First-principles data

Q: What does PBE give for Sr3CuFe2O6 (P4/mmm) (+1.5% uniaxial strain along [100])?
A: The magnetic moment is 0.56 μB/atom.